reaction Hf(HN(CH3)2)(N(CH3)2)2(NH)* → Hf(N(CH3)2)2(NH)* + HN(CH3)2* on Hf/N-terminated HfN(100); harmonic transition-state theory on optB88-vdW//rev-vdW-DF2 (remark: the same calculation in rev-vdW-DF2 missed its lab check on barriers; the program warned about an electronic state); log10 of the forward rate coefficient in s⁻¹ at 200 °C: 1.3; log10 of the forward rate coefficient in s⁻¹ at 300 °C: 3.4; log10 of the forward rate coefficient in s⁻¹ at 400 °C: 4.8; log10 of the reverse reaction rate per site in s⁻¹ at unit coverages and 300 °C: 3.5
monoclinic (P21/c) HfO2 with Sc on 3.12% of the cation sites and H on 1.56% of the anion sites, stress-free, one quasi-random Hf31ScO63H cell; HSE; orientationally averaged static dielectric constant, clamped cell: 16.8; smallest principal component of the clamped static dielectric tensor: 14.2; intermediate principal component of the static permittivity tensor (clamped): 17.3; greatest principal value of the static relative permittivity tensor at zero strain change: 18.8
cubic tungsten (W) (space group Im-3m, No. 229), jump of one solute Mo atom into a neighboring W vacancy, migration path of 2.74 Å, initial-to-final site vector (0.5, 0.5, 0.5) in crystal coordinates; r²SCAN (remark: not checked against measurements); migration barrier: 1.78 eV
free pair of neutral sodium and lutetium atoms, lowest potential curve found, separated-atom asymptote set to zero; scalar-relativistic Hartree-Fock (remark: not checked against measurements); interaction energy ΔE_int at 1.2 Å: 43.81 eV; interaction energy ΔE_int at 1.3 Å: 30.41 eV; interaction energy ΔE_int at 1.4 Å: 21.43 eV; interaction energy ΔE_int at 1.5 Å: 15.35 eV; interaction energy ΔE_int at 1.6 Å: 11.00 eV; interaction energy ΔE_int at 1.8 Å: 5.954 eV